Calculated properties

Calculations on CrTiN2 [P4/mmm] (ε_[001] = +3.6%, uniaxial) with MACE-MPA-0 (machine-learned potential) yield a volume of 9.0 Å3/atom.

Calculations on GeSi2C2Sn [Cm] with DFT (PBEsol) yield an average DOS within approximately ±0.2 eV of the Fermi level of 0.109 states/eV per atom.